DFT results

- NbPtS4 [P2/m]: r2SCAN+D3(BJ) density of states N(E) averaged over approximately EF ± 0.2 eV 0.582 states/eV per atom
- Mn2PtPdNi2 [P4/mmm], at 4 GPa: HSE06 density of states N(E) averaged over approximately EF ± 0.2 eV 0.331 states/eV per atom, DOS spin polarization near EF -34.96 %, largest local spin magnetic moment μ_spin 4.070 μB
- ScCoCuSn [F-43m]: PBEsol density of states N(E) averaged over approximately EF ± 0.2 eV 0.736 states/eV per atom, mean Fermi velocity ⟨vF⟩ 3.304 10⁵ m/s, Hill-averaged shear modulus GH 51.60 GPa, VRH-averaged elastic modulus E 137.6 GPa, elastic stiffness constant C11 176.8 GPa, elastic stiffness constant C12 117.5 GPa
- IrSb [F-43m]: PBEsol density of states N(E) averaged over approximately EF ± 0.2 eV 0.583 states/eV per atom, mean Fermi velocity ⟨vF⟩ 7.388 10⁵ m/s, relative total energy (P63/mmc phase taken as zero) 520.0 meV per atom